Computed values

compound	space group	method	permittivity at 633 nm (ε1)	permittivity at 633 nm (ε2)
LaTc2Si2B	No. 123	r²SCAN	0.30	19
Ba2SrPd4Bi3	No. 115	r²SCAN+rVV10	3.2	11
Pr6Mg23C	No. 225	r²SCAN	-9.4	24
AgAuIn4	No. 123	r²SCAN	-26	39
SrCuGe2	No. 63	r²SCAN	0.65	11
Zr3Ni2Zn3	No. 189	r²SCAN	-1.7	22
HoRh2Ge2	I4/mmm	r²SCAN	-0.61	16
Mg7In	No. 139	r²SCAN	-31	12